First-principles data

We ran DFT (r2SCAN) on low-pressure magnesium boron nitride (under biaxial strain of -2% in the (0001) plane) and found that its strain energy per atom is 7.929 meV per atom and its average in-plane normal stress (+ tensile, − compressive) is -5.144 GPa.